PET-OMat-S+D3(BJ) (machine-learned potential) gives a neutral vacancy on the magnesium sublattice (V(Mg)) (next to 3 Se and 1 Te) in Mg2Cd3Se2Te3 in Cm (30-atom cell, from the pure elements) a formation enthalpy of 3.93 eV.
HSE gives a neutral gold-on-gallium antisite defect (Au(Ga)) (5-fold site) in Sr2ScAu4Ga3 in P-4m2 (30-atom cell, from the pure elements) (remark: doubtful: it includes the strain energy of another functional's geometry) a formation enthalpy of 0.43 eV.
GGA-PBEsol gives a neutral titanium-on-zinc antisite defect (Ti(Zn)) in Ti2Rh9Zn in P4/mmm (48-atom cell, from the pure elements) a formation enthalpy of -2.19 eV.
N12 gives the neutral sulfur self-interstitial (S(i)) in HfTiS4 in P2_1/m (36-atom cell, from the pure elements) (remark: doubtful: it includes the strain energy of another functional's geometry) a formation enthalpy of 0.86 eV.
MS0 gives a neutral vacancy on the strontium sublattice (V(Sr)) in NaCl-type SrS (32-atom cell, S-rich) (remark: doubtful: it includes the strain energy of another functional's geometry) a formation enthalpy of 3.27 eV.
PET-OMAD-S (machine-learned potential) predicts that a neutral Al vacancy (site 2 of 3) in Al2S3 in R-3 (70-atom cell, Al-rich) has a formation enthalpy of 5.08 eV.
HSE gives a neutral fluorine interstitial (F(i)) in CrSb3S8 in R-3m (24-atom cell, from the pure elements) (remark: doubtful: it includes the strain energy of another functional's geometry) a formation enthalpy of -0.37 eV.
r²SCAN gives a neutral O interstitial in Ba2SrReO6 in C2/m (30-atom cell, from the pure elements) a formation enthalpy of -1.12 eV.
MACE-MPA-0 (machine-learned potential) gives a neutral carbon interstitial (C(i)) in Ti6AuAs2 in P31m (27-atom cell, from the pure elements) a formation enthalpy of -0.03 eV.
SevenNet-0 (machine-learned potential) gives a neutral O interstitial in MgIn2Se4 in P-42m (28-atom cell, from the pure elements) a formation enthalpy of -0.61 eV.
LDA gives a neutral B interstitial in MgB in R-3m (52-atom cell, B-rich) (remark: doubtful: it includes the strain energy of another functional's geometry) a formation enthalpy of 1.81 eV.
r²SCAN gives a neutral N interstitial in MnIr2Co in P4/mmm (32-atom cell, from the pure elements) a formation enthalpy of 1.00 eV.
TM predicts that a neutral Y vacancy in YAgS2 in C2/m (32-atom cell, from the pure elements) (remark: doubtful: it includes the strain energy of another functional's geometry) has a formation enthalpy of 8.48 eV.
MACE-MPA-0+D3(BJ) (machine-learned potential) predicts that a neutral cadmium-on-mercury antisite defect (Cd(Hg)) in HgCdSTe in R3m (28-atom cell, from the pure elements) has a formation enthalpy of -0.81 eV.
optB86b-vdW predicts that a neutral Na vacancy (site 3 of 3) in Na2SO3 in P-3 (36-atom cell, from the pure elements) (remark: doubtful: it includes the strain energy of another functional's geometry) has a formation enthalpy of 3.90 eV.
HSE predicts that a neutral Al-on-Ni antisite in Ni2Al9 in P21/c (44-atom cell, Al-rich) (remark: doubtful: it includes the strain energy of another functional's geometry) has a formation enthalpy of 1.37 eV.
r²SCAN gives a neutral Ir-on-Al antisite (site 1 of 2) in ZrTiFe2Ir2Al2 in P-4m2 (32-atom cell, from the pure elements) (remark: doubtful) a formation enthalpy of 2.22 eV.
r2SCAN+SOC gives a neutral vacancy on the iridium sublattice (V(Ir)) in Sc2IrPt in Cmmm (32-atom cell, from the pure elements) (remark: doubtful: it includes the strain energy of another functional's geometry) a formation enthalpy of 1.61 eV.
HSE gives a neutral vacancy on the nitrogen sublattice (V(N)) (next to 1 Cu) in La3CuN3 in P4/mmm (28-atom cell, from the pure elements) (remark: doubtful: it includes the strain energy of another functional's geometry) a formation enthalpy of 2.72 eV.
SG4 gives a neutral vacancy on the palladium sublattice (V(Pd)) (site 2 of 2) in YPd4Zn8 in C2/m (26-atom cell, from the pure elements) (remark: doubtful: it includes the strain energy of another functional's geometry) a formation enthalpy of 2.14 eV.
rVV10 predicts that a neutral vacancy on the sulfur sublattice (V(S)) (site 2 of 5) in Hf4TiS10 in P-3m1 (45-atom cell, from the pure elements) has a formation enthalpy of 1.70 eV.
SevenNet-0 (machine-learned potential) gives a neutral vacancy on the rhodium sublattice (V(Rh)) in Ba3Rh2O7 in I4/mmm (24-atom cell, from the pure elements) a formation enthalpy of 2.93 eV.
GAM gives a neutral xenon interstitial (Xe(i)) in La6P3As2Bi in C2/m (36-atom cell, from the pure elements) (remark: doubtful: it includes the strain energy of another functional's geometry) a formation enthalpy of 5.29 eV.
GGA-PBEsol predicts that a neutral vacancy on the calcium sublattice (V(Ca)) in Ca2Ir3Si in R-3m (24-atom cell, from the pure elements) has a formation enthalpy of 3.19 eV.